gas-phase elimination of the NiPr2⁻ anion from MgH(NiPr2)⁻ to leave MgH was studied in ωB97M-V//ωB97X-D3(BJ) (remark: not checked against measurements; the ion is at best metastable), where its 0 K dissociation energy equals 2.32 eV.
the gas-phase dissociation Sc(allyl)3⁻ → Sc(allyl)2⁻ + allyl was studied in ωB97M-V//ωB97X-D3(BJ) (remark: not checked against measurements; a ground state's spin is unsure), where its 0 K dissociation energy equals 2.97 eV.
the gas-phase dissociation BMe3(OMe2)⁺ → BMe2(OMe2)⁺ + CH3 was studied in ωB97M-V//ωB97X-D3(BJ) (remark: not checked against measurements), where its 0 K dissociation energy equals 0.08 eV.
the gas-phase dissociation Co(CO)2(NO)(py)⁻ (in loosely held pieces) → Co(CO)2(NO)⁻ + pyridine (py: pyridine) was studied in ωB97M-V//ωB97X-D3(BJ) (remark: not checked against measurements; spin-contaminated), where its 0 K dissociation energy equals 0.35 eV.
Within ωB97M-V//ωB97X-D3(BJ), the gas-phase dissociation VHEt3⁺ (rearranged) → VHEt2⁺ (rearranged) + C2H5 (remark: not checked against measurements; unsure, as CCSD(T) disagrees; a ground state's spin is unsure) is found to have a 0 K dissociation energy of 2.76 eV.
the gas-phase dissociation ScCl3(thf)⁺ → ScCl2(thf)⁺ + Cl (thf: tetrahydrofuran) was studied in ωB97M-V//ωB97X-D3(BJ) (remark: not checked against measurements), where its 0 K dissociation energy equals 1.27 eV.
the gas-phase dissociation Zr(NMe2)3(OSiH3)⁺ → Zr(NMe2)3 + SiH3O⁺ (rearranged) was studied in ωB97M-V//ωB97X-D3(BJ) (remark: not checked against measurements), where its 0 K dissociation energy equals 4.93 eV.
the gas-phase dissociation RhCp(NCMe)⁺ (rearranged) → RhCp⁺ + MeCN (NCMe: acetonitrile) was studied in ωB97M-V//ωB97X-D3(BJ) (remark: not checked against measurements), where its 0 K dissociation energy equals 2.00 eV.
the gas-phase dissociation Nb(O)HEt2⁻ (rearranged) → Nb(O)Et2 + H⁻ was studied in ωB97M-V//ωB97X-D3(BJ) (remark: not checked against measurements), where its 0 K dissociation energy equals 3.08 eV.
Within ωB97M-V//ωB97X-D3(BJ), the Fe(CO)3⁻ + PF3 dissociation channel of gas-phase Fe(CO)3(PF3)⁻ (remark: not checked against measurements; a ground state's spin is unsure) is found to have a 0 K dissociation energy of 2.14 eV.
Within ωB97M-V//ωB97X-D3(BJ), the gas-phase dissociation HfI(NMe2)3⁺ → HfI(NMe2)2 + NMe2⁺ (rearranged) (remark: not checked against measurements) is found to have a 0 K dissociation energy of 2.52 eV.
the gas-phase dissociation Ga(OH)(Me-amd)2⁻ (rearranged) → Ga(Me-amd)2⁻ (rearranged) + OH (Me-amd: N,N'-dimethylacetamidinato) was studied in ωB97M-V//ωB97X-D3(BJ) (remark: not checked against measurements; the ion is at best metastable; a dipole-bound anion wouldn't show in this basis), where its 0 K dissociation energy equals 3.15 eV.
the gas-phase dissociation Si(NMe2)2(NEtMe)⁺ → Si(NMe2)(NEtMe) + NMe2⁺ (rearranged) was studied in ωB97M-V//ωB97X-D3(BJ) (remark: not checked against measurements), where its 0 K dissociation energy equals 2.89 eV.
the gas-phase dissociation Ni(OH)(dmap)⁻ → Ni(dmap) + OH⁻ (dmap: 1-dimethylamino-2-propoxo) was studied in ωB97M-V//ωB97X-D3(BJ) (remark: not checked against measurements), where its 0 K dissociation energy equals 3.02 eV.
Within ωB97M-V//ωB97X-D3(BJ), the gas-phase dissociation TiCl3(hmds)⁻ → TiCl2(hmds) + Cl⁻ (hmds: bis(trimethylsilyl)amido) (remark: not checked against measurements) is found to have a 0 K dissociation energy of 2.78 eV.
Within ωB97M-V//ωB97X-D3(BJ), the gas-phase dissociation ZrH(vinyl)3⁺ (rearranged) → Zr(vinyl)3 + H⁺ (remark: not checked against measurements) is found to have a 0 K dissociation energy of 10.58 eV.
Within ωB97M-V//ωB97X-D3(BJ), NH3 loss from the weakly bound gas-phase complex Co(CO)2(NO)(NH3)⁻ to give Co(CO)2(NO)⁻ (remark: not checked against measurements; spin-contaminated) is found to have a 0 K dissociation energy of 0.21 eV.
Within ωB97M-V//ωB97X-D3(BJ), the gas-phase dissociation AsCl2(OiPr)⁻ → AsCl(OiPr)⁻ + Cl (remark: not checked against measurements) is found to have a 0 K dissociation energy of 3.39 eV.
Within ωB97M-V//ωB97X-D3(BJ), the V(NCO)3⁻ + NCO dissociation channel of gas-phase V(NCO)4⁻ (remark: not checked against measurements; far from the other functionals) is found to have a 0 K dissociation energy of 4.32 eV.
Within ωB97M-V//ωB97X-D3(BJ), the gas-phase dissociation YCl2(NiPr2)⁻ (rearranged) → YCl2⁻ + NiPr2 (remark: not checked against measurements) is found to have a 0 K dissociation energy of 3.17 eV.
Within ωB97M-V//ωB97X-D3(BJ), the gas-phase dissociation CoCp(C4H6)⁻ (rearranged) → Co(C4H6)⁻ + Cp (ligand: butadiene) (remark: not checked against measurements; the double hybrid and the other functionals disagree; a ground state's spin is unsure; spin-contaminated) is found to have a 0 K dissociation energy of 3.57 eV.
Within ωB97M-V//ωB97X-D3(BJ), the gas-phase dissociation YCl3(py)⁺ → YCl3⁺ + pyridine (py: pyridine) (remark: not checked against measurements) is found to have a 0 K dissociation energy of 2.61 eV.
the gas-phase dissociation GaCpMe2⁻ → GaMe2 + Cp⁻ was studied in ωB97M-V//ωB97X-D3(BJ) (remark: not checked against measurements), where its 0 K dissociation energy equals 1.25 eV.
Within ωB97M-V//ωB97X-D3(BJ), the gas-phase dissociation Co(EtCp)F⁻ → CoF⁻ + EtCp (remark: not checked against measurements) is found to have a 0 K dissociation energy of 3.26 eV.
Within ωB97M-V//ωB97X-D3(BJ), the gas-phase dissociation Ti(OMe)4(NHMe2)⁻ → Ti(OMe)3(NHMe2) + OCH3⁻ (remark: not checked against measurements) is found to have a 0 K dissociation energy of 2.74 eV.
the gas-phase fragmentation of precursor ion Cr(CO)4(OH2)⁺ to product ion Cr(CO)4⁺ and neutral H2O was studied in ωB97M-V//ωB97X-D3(BJ) (remark: not checked against measurements; far from the other functionals; the double hybrid and the other functionals disagree; a ground state's spin is unsure), where its 0 K dissociation energy equals 0.74 eV.
Within ωB97M-V//ωB97X-D3(BJ), the gas-phase dissociation Hf(NMe2)3(OSiH3)⁻ → Hf(NMe2)2(OSiH3)⁻ + NMe2 (remark: not checked against measurements; the ion is at best metastable) is found to have a 0 K dissociation energy of 3.17 eV.
Within ωB97M-V//ωB97X-D3(BJ), the gas-phase dissociation MnEt(CO)4⁺ → MnEt(CO)3 + CO⁺ (remark: not checked against measurements; far from the other functionals; the double hybrid and the other functionals disagree) is found to have a 0 K dissociation energy of 8.11 eV.
the gas-phase dissociation SiCpF2⁻ → SiF2 + Cp⁻ was studied in ωB97M-V//ωB97X-D3(BJ) (remark: not checked against measurements), where its 0 K dissociation energy equals 1.40 eV.
the gas-phase dissociation NbCl4(OtBu)⁻ → NbCl4 + OtBu⁻ was studied in ωB97M-V//ωB97X-D3(BJ) (remark: not checked against measurements), where its 0 K dissociation energy equals 4.48 eV.
the gas-phase dissociation Se(OH)(OtBu)⁻ → Se(OH) + OtBu⁻ was studied in ωB97M-V//ωB97X-D3(BJ) (remark: not checked against measurements), where its 0 K dissociation energy equals 1.39 eV.
the gas-phase dissociation CoCp(CO)(OH2)⁻ (in loosely held pieces) → CoCp(CO)⁻ + H2O was studied in ωB97M-V//ωB97X-D3(BJ) (remark: not checked against measurements; spin-contaminated), where its 0 K dissociation energy equals 0.43 eV.